Computed values

monoclinic HfO2 [P21/c], Ba on Hf's site next to Ti on Hf's site, charge -1, spin 1/2, about C1 symmetry, nucleus: Ti with 6 O at 1.85 to 2.18 Å, part of the defect, 2.97 Å from the atom with the most spin / r2SCAN on HSE06 geometries (remark: not checked against measurements; this charge is never the stable one) / ⁴⁷Ti quadrupolar coupling constant -28.7 MHz